r2SCAN+D3(BJ) predicts that a sheet of Hf3Ta2Se10 [C2/m] (2 layers) has a mean nearest-neighbour distance of 2.623 Å, a thickness excluding van der Waals radii of 9.533 Å and a mean layer spacing of 6.239 Å.

r²SCAN gives HfV2Ga4 (101) [I4/mmm] (4.0 Å film) a mean nearest-neighbour distance of 2.491 Å, a film thickness (nucleus to nucleus) of 2.441 Å and a shortest interatomic distance of 2.158 Å.

r²SCAN predicts that HfTiNi2Si2 (100) [Pmn2_1] (7.4 Å film) has a mean nearest-neighbour distance of 2.369 Å, a film thickness (nucleus to nucleus) of 5.921 Å and a shortest interatomic distance of 2.265 Å.

GGA-PBEsol predicts that Mn2TiS4 (010) [Cm] (6.4 Å film) has a mean nearest-neighbour distance of 2.240 Å, a film thickness (nucleus to nucleus) of 5.755 Å and a shortest interatomic distance of 2.150 Å.

r²SCAN predicts that WMoPd4 (101) [P4/mmm] (10.6 Å film) has a mean nearest-neighbour distance of 2.632 Å, a film thickness (nucleus to nucleus) of 9.861 Å and a shortest interatomic distance of 2.491 Å.

GGA-PBEsol predicts that Fe4CoPdNi2 (100) [I4mm] (3.6 Å film) has a mean nearest-neighbour distance of 2.395 Å, a film thickness (nucleus to nucleus) of 2.657 Å and a shortest interatomic distance of 2.336 Å.

r²SCAN predicts that the (010) surface of Pd3Au4 [Immm] (5.9 Å film) has a mean nearest-neighbour distance of 2.803 Å, a film thickness (nucleus to nucleus) of 3.932 Å and a shortest interatomic distance of 2.793 Å.

GGA-PBEsol gives Mn2PAs (010) [Pmn2_1] (10.6 Å film) a mean nearest-neighbour distance of 2.312 Å, a film thickness (nucleus to nucleus) of 10.18 Å and a shortest interatomic distance of 2.245 Å.

HSE predicts that the (11-20) surface of KNaCd2Sb2 [P-3m1] (4.8 Å film) has a mean nearest-neighbour distance of 3.035 Å, a film thickness (nucleus to nucleus) of 4.369 Å and a shortest interatomic distance of 2.822 Å.

rev-vdW-DF2 gives a 2D sheet of alpha-TiCl3 [R-3] (1 layer) a mean nearest-neighbour distance of 2.414 Å, a thickness excluding van der Waals radii of 2.817 Å and an a-axis length of 5.961 Å.

GGA-PBEsol predicts that PaCl4 (110) [I4_1/amd] (11.7 Å film) has a mean nearest-neighbour distance of 2.619 Å, a film thickness (nucleus to nucleus) of 11.88 Å and a shortest interatomic distance of 2.490 Å.

r²SCAN predicts that the (110) surface of MgTiZn2 [Fm-3m] (11.1 Å film) has a mean nearest-neighbour distance of 2.686 Å, a film thickness (nucleus to nucleus) of 9.424 Å and a shortest interatomic distance of 2.611 Å.

GGA-PBEsol gives Y3PBi2 (10-10) [P-3m1] (7.3 Å film) a mean nearest-neighbour distance of 2.928 Å, a film thickness (nucleus to nucleus) of 6.199 Å and a shortest interatomic distance of 2.621 Å.

HSE predicts that BeZnTe2 (11-20) [P3m1] (10.3 Å film) has a mean nearest-neighbour distance of 2.462 Å, a film thickness (nucleus to nucleus) of 8.916 Å and a shortest interatomic distance of 2.364 Å.

r2SCAN+rVV10 predicts that a 2D sheet of InPbClI2 [Cmcm] (1 layer) has a mean nearest-neighbour distance of 3.051 Å, a thickness excluding van der Waals radii of 6.118 Å, an a-axis length of 4.473 Å and a lattice parameter b of 10.90 Å.

r²SCAN predicts that Heusler TiCo2Al (110) [Fm-3m] (4.1 Å film) (remark: doubtful) has a mean nearest-neighbour distance of 2.364 Å, a film thickness (nucleus to nucleus) of 2.122 Å and a shortest interatomic distance of 2.334 Å.